First-principles data

At the GGA-PBE level, RbYHf2O6 in No. 123 (cell parameters taken from KYHf2O6) shows a mean distance to the nearest neighbour of 2.199 Å and a mean distance from the Rb site to its 12 nearest neighbours of 3.061 Å. At the vdW-DF-cx level, ZrVSi2 in No. 71 shows a volume of 15.6 Å³ per atom. At the PBE+D3(BJ) level, NaAlTe2 in No. 140 (1 GPa) shows a volume of 26.5 Å³ per atom. According to revTPSS, Hf5C2N3 in No. 139 (remark: doubtful: it includes the strain energy of another functional's geometry) has a formation energy of -1.60 eV per atom.